Formula, Case, Method, Remark, "r‡(Si–Si), breaking bond [Å]", "ν‡ (magnitude of the imaginary frequency, fixed slab) [1/cm]", net QTAIM charge on the adsorbate in the transition state [e], ΔE_ZPE‡ for the forward reaction [eV]
the reaction Si3H8* → SiH3SiH2* + SiH3* on Si-terminated tetragonal MoSi2(112) precovered with 6.5 Br per nm², 1.24 nm² cell, rev-vdW-DF2, "the layer has a lower arrangement that the search missed; the barrier may be too high, as the path starts above the reactants' lowest state; the surface itself rearranges; the layer rearranges into a higher form than its reference, and a lower one may exist", 2.82, 115, 0.27, 0.01